{"formula": "gaseous SiH2(PMe3)", "case": "name: dihydrido(trimethylphosphine)silicon", "xc": "ωB97X-D3(BJ)", "Hirshfeld partial charge on silicon [e]": -0.15, "Hirshfeld net atomic charge of each hydrogen atom bonded only to the central silicon atom [e]": -0.11, "Hirshfeld charge on the trimethylphosphine ligand [e]": 0.37}
{"formula": "Cl_O substitution in the Mo(110)/amorphous SiO2/Mo(110) sandwich containing 1.8 extra O per nm²", "case": "2.0 angstrom from the electrode's outer atomic plane at interface no. 1, bonding partners 2 Mo and 1 Si, 8.9×10¹³ per square centimetre", "xc": "DFT (r2SCAN)", "remark": "one site in one model; the defect moves or rebonds away from this site; includes another atom's leaving its site", "number of electrons donated to the metal gate by the defect, Bader partitioning": -0.66, "shortest bond length of the Cl atom, to Mo [Å]": 2.44, "chlorine Bader charge [e]": -0.60}
{"formula": "a shorted capacitor of polar (Pca21) Hf0.5Zr0.5O2 (001) between Ta-ended TaN(111) electrodes", "case": "6 cation planes thick, ordered alloy, rock-salt TaN strained to fit the film, abrupt single-domain model, polarization counted from cubic fluorite, at the interface that the polarization points toward", "xc": "r²SCAN+rVV10", "remark": "not checked against measurements; an electrode reconstructed", "areal number density of film O to electrode Ta contacts [per nm²]": 10.1, "length of the shortest contact between oxygen in the film and tantalum in the electrode [Å]": 2.01, "average O(film)–Ta(electrode) contact distance [Å]": 2.14, "areal number density of film Zr to electrode Ta contacts [per nm²]": 15.1, "length of the shortest contact between zirconium in the film and tantalum in the electrode [Å]": 2.89, "average Zr(film)–Ta(electrode) contact distance [Å]": 3.31}
{"formula": "ionizing electron–molecule collision e + W(OH) → OH + W⁺ + 2e in the gas phase", "xc": "PBE0-D3(BJ)//ωB97X-D3(BJ)", "remark": "not checked against measurements; a ground state's spin is unsure", "thermochemical reaction threshold ΔE(0 K) [eV]": 11.89}
{"formula": "freestanding HfO2 membrane with (110) faces and 7 cation layers, derived from the tetragonal P42/nmc polymorph", "case": "indexing cell: 3.6 × 3.6 × 5.2 Å, adsorbates: none, symmetry: constrained", "xc": "one-shot HSE06 on r²SCAN+rVV10 orbitals and geometries", "remark": "not checked against measurements; keeps its phase only while its symmetry is held; the k-mesh can miss a band edge", "two-surface average ionization energy (IE) [eV]": 8.30, "electron affinity referenced to the mean vacuum level of the two surfaces [eV]": 3.07, "calculated band gap E_g (counting any surface states) [eV]": 5.2}
{"formula": "hydroxylated α-cristobalite SiO2(101) (single silanols, 4.9 OH/nm²)", "case": "surface O atom (bonded to H and Si, and to Ru of the adsorbate; 0.3 Å below the adsorbate-free surface's top heavy atom) beside the adsorbed product of the step Ru(chd)(CO)3 → Ru(chd)(CO)2* + CO (chd = 1,3-cyclohexadiene), at a coverage of 0.61/nm²", "xc": "PBEsol ΔSCF on r²SCAN+rVV10 geometries", "remark": "its lab check passed, but had no case like this; the product may have lower forms", "O 1s core ionization energy (relative to the vacuum level of the surface with no adsorbate, calibrated using one experimental peak) [eV]": 538.74, "O 1s binding energy shift relative to the substrate peak [eV]": 0.80}
{"formula": "bixbyite indium sesquioxide", "sg": "Ia-3, No. 206", "case": "V_O center, charge +1, spin 1/2, about C1 symmetry, nucleus: In with 5 O at 2.07 to 2.20 Å, 3.56 Å from the atom with the most spin", "xc": "hybrid DFT (HSE06)", "remark": "probably depends on the cell's size", "¹¹⁵In nuclear quadrupole coupling constant [MHz]": -105, "asymmetry parameter of the electric-field-gradient (EFG) tensor": 0.83, "spin-up minus spin-down electron count in the atom's Voronoi cell [electrons]": 0.060, "net s-electron spin within the atom's projector augmented-wave sphere [electrons]": 0.018, "N_p↑ − N_p↓ in the atom's PAW sphere [electrons]": 0.004, "d contribution to the site's PAW-sphere spin magnetisation [electrons]": 0.001}
{"formula": "Al-terminated Al3Ti(110) surface with one Al atom at 4.0 Å depth replaced by Ta", "xc": "rev-vdW-DF2", "remark": "this method missed its lab check on pure metals", "E_sub (Ta replacing Al, solid Ta and Al as references) [eV]": 0.63}
{"formula": "sinoite (disilicon dinitride oxide)", "case": "Cr_Si center, lowest-energy configuration for each charge state", "xc": "DD-r²SCAN", "remark": "the supercell may bias an open shell's anisotropy; not checked against measurements", "minimum eigenvalue of the elastic dipole tensor P(q = -1), electron chemical potential at the VBM (positive for a defect that expands the host) [eV]": 5.7, "intermediate principal component of the defect elastic dipole in charge state -1, Fermi energy at the valence-band maximum, positive for a defect that expands the host [eV]": 8.9, "most positive principal value of the elastic dipole tensor for charge state -1, Fermi level pinned at the VBM (positive for an expansive defect) [eV]": 17.3}
{"formula": "the reaction TaF* → Ta* + F* on Si-terminated TaSi2(10-12)", "xc": "optB88-vdW//rev-vdW-DF2", "remark": "the same calculation in rev-vdW-DF2 missed its lab check; the top lies below the separated reactants or products", "barrier height from the adsorbed reactant to the transition state [eV]": 1.23}
{"formula": "adsorbed O2 on a bare β-Si3N4 (0001) surface", "case": "non-dissociative adsorption, θ = 0.67 nm⁻²", "xc": "RPBE-D3//r²SCAN+rVV10", "remark": "not checked against measurements; the surface is metastable, as it has a lower form; at best metastable, as a reacted form is lower in r2SCAN+rVV10", "adsorption energy E_ads (negative = exothermic) [eV]": -0.96}
{"formula": "diamond cubic Si", "sg": "Fd-3m", "case": "interstitial Ti, charge +2, spin 1, about C3v symmetry, nucleus: Si with 4 Si at 2.34 to 2.36 Å, 4.82 Å from the atom with the most spin, mean of 3 alike", "xc": "PBEsol on HSE06 geometries", "remark": "the isotropic part lacks core polarization", "²⁹Si isotropic hyperfine coupling constant [MHz]": -10.0, "²⁹Si anisotropic HFCC A_aniso (A∥ = A_iso + 2A_aniso) [MHz]": -0.69}
{"formula": "alpha-arsenic(III) telluride", "case": "Sb_Te center, Wyckoff position 4i, 3-fold coordinated by As at 2.82 Å on average, Δμ_i = 0 for all elements (elemental references)", "xc": "hybrid DFT (HSE06)", "remark": "not checked against measurements", "energy of defect formation with the Fermi level at the gap centre [eV]": 0.43, "most stable charge state with the Fermi level at midgap [e]": -1, "formation energy E_f of the defect with charge +1 for a Fermi level at the top of the valence band [eV]": 0.62, "formation energy E_f of the defect with charge -1 for a Fermi level at the top of the valence band [eV]": 0.81}
{"formula": "amorphous InGaZnO_x (In/Ga/Zn molar ratio 2/1/1)", "case": "Ga atom (bonded to 4 O; to 5 O without the defect; 3.64 Å from the defect) at interstitial H (charge -1; as a hydroxyl; nearest metals Ga at 2.4 Å, Ga at 2.7 Å, In at 2.7 Å, Ga at 2.8 Å and Ga at 3.1 Å)", "xc": "DFT (r2SCAN)", "remark": "not checked against measurements; a learned potential made the glass; the structure isn't a minimum in HSE06; it may ionize in a larger cell; metals trap two of the electrons, and in HSE06 such forms are almost never as stable as charge +1; without the cell's charged background, about 0.2 eV higher per unit of positive charge; with the core hole its sign may differ", "initial-state ΔBE(Ga 1s) vs. the Ga mean in the defect-free film [eV]": 0.40, "ΔE_B(Ga 1s, initial state) with respect to the same site in the defect-free cell [eV]": 0.43}
{"formula": "vitreous ZrSiO4", "case": "reaction Si-O + H2O → Si-OH + H-O of one molecule with one Si-O bond, lowest value found among bonds of this type", "xc": "r²SCAN+rVV10", "remark": "this method missed its lab check on reaction energies; a learned potential made the glass; the search is unsure in glasses with a metal; the attacked bond doesn't fully break", "reaction energy ΔE referenced to the isolated molecule and the bare glass, negative if favorable [eV]": -0.95}
{"formula": "bare Mo(110) surface", "case": "reaction MoCl5 → MoCl4* + Cl* at a full inhibitor layer of trimethylamine (bound by NMe3 → C3H8N* + ½ H2; 3.3 per nm²), 1.54 nm² supercell, gas pressure 10 Pa", "xc": "transition-state theory on r²SCAN+rVV10", "remark": "not checked against measurements; the inhibitors move aside, over an unknown barrier; the product can fall back, so it assumes a further step that takes 1 s; with estimated vibrations", "common logarithm of the net per-site reaction rate in s⁻¹ at 250 °C, competition from other reactions ignored": 1.8, "common logarithm of the net per-site reaction rate in s⁻¹ at 400 °C, competition from other reactions ignored": 1.4, "common logarithm of the net per-site reaction rate in s⁻¹ at 550 °C, competition from other reactions ignored": 1.2}
{"formula": "amorphous-phase Ga2O3", "case": "O atom (of those within 4 Å) whose 1s level changes most at an O vacancy holding two H (charge 0)", "xc": "HSE06 ΔSCF on r²SCAN geometries", "remark": "not checked against measurements; a learned potential made the glass", "O 1s BE shift vs. the defect-free film's O mean (average of 4 sites) [eV]": 0.14, "O 1s core-level shift (CLS) from the mean O 1s BE of the defect-free film, minimum across 4 sites [eV]": -0.60, "maximum ΔE_B(O 1s) over 4 sites, referenced to the mean for O in the defect-free film [eV]": 0.97, "1σ width of the O 1s core-level shift (CLS) distribution for 4 sites [eV]": 0.66}
{"formula": "the gas-phase oxidative addition Cu(hfac) + H2 → CuH2(hfac)", "case": "hfac: hexafluoroacetylacetonate", "xc": "ωB97M-V on a saddle from the learned potential OrbMol-v2", "remark": "not checked against measurements; DFT didn't confirm this saddle", "transition-state electronic energy relative to the separated reactants (triplet path, step 2 of 2) [kJ/mol]": 388.9}
{"formula": "isolated neutral N–Ag atom pair", "case": "lowest-energy state found, with respect to the isolated atoms", "xc": "scalar-relativistic ωB97M-V", "remark": "not checked against measurements", "interaction potential at an internuclear distance of 0.45 Å [eV]": 916.9, "interaction potential at an internuclear distance of 0.5 Å [eV]": 681.0, "interaction potential at an internuclear distance of 0.6 Å [eV]": 373.7, "interaction potential at an internuclear distance of 0.7 Å [eV]": 208.3, "interaction potential at an internuclear distance of 0.8 Å [eV]": 120.4, "interaction potential at an internuclear distance of 0.9 Å [eV]": 72.04}
{"formula": "gaseous Ag(PF3)", "case": "name: (trifluorophosphine)silver", "xc": "ωB97M-V without VV10//ωB97X-D3(BJ)", "dipole moment [D]": 1.03}
{"formula": "gas-phase reaction ZnHF → ZnF + H", "xc": "a collision-limit estimate on ωB97M(2)//PBE0-D3(BJ)", "remark": "not checked against measurements", "log₁₀ of the upper-bound high-pressure-limit rate coefficient in s⁻¹ at 200 °C": -21.0, "log₁₀ of the upper-bound high-pressure-limit rate coefficient in s⁻¹ at 300 °C": -14.5, "log₁₀ of the upper-bound high-pressure-limit rate coefficient in s⁻¹ at 400 °C": -9.8}
{"formula": "breaking of the Si-N bond by HF2⁻(aq) in SiN_x modeled as the cluster Si(NH2)2F-NHSiH3", "case": "2 additional explicit water molecules, 1 M etchant, associative mechanism", "xc": "LC-ωPBE-D3(BJ)/SMD//B3LYP-D4", "remark": "this method missed its lab check; the change with temperature is unreliable; probably overstates the barrier, as another protonated group would leave first; ωB97M-V's Si-N barriers are far below those from measured etch rates", "log10(k_Eyring/s⁻¹) per bond at 80 °C with 1 mol/L etchant": 3.7}
{"formula": "zinc-blende SiGe", "case": "V_Si-P_Ge complex, an ordered alloy, charge -1, spin 1, about C3v symmetry, nucleus: Si with 4 Ge at 2.40 to 2.41 Å, 6.23 Å from the atom with the most spin, mean of 6 alike", "xc": "hybrid DFT (HSE06)", "remark": "the ground state is unsure; the isotropic part lacks core polarization", "²⁹Si HFC A_xx (principal value of smallest magnitude) [MHz]": -3.98, "middle principal silicon-29 HFC value by magnitude [MHz]": -4.12, "largest-magnitude principal value of the ²⁹Si hyperfine tensor [MHz]": -7.44}
{"formula": "W(110) with 3.5 F per nm² on its terrace", "case": "etch step *WO2 + *F → WO2F(g) (the W is an adatom, and takes F from the terrace), 1.13 nm² cell", "xc": "RPBE//r²SCAN+rVV10", "remark": "not checked against measurements; a higher saddle may lie on the way; the open-shell product is less sure", "overall energy barrier, desorption included (largest energy rise from any state to any later state) [eV]": 3.80}